[DFT-PBEsol] NiAl3Ge3 (P-3m1, no. 164): formation energy from the elements = -0.18 eV atom⁻¹
[DFT-r2SCAN] Li10Rh2H7 (P4/mmm): total magnetic moment per atom = 0.00 Bohr magnetons per atom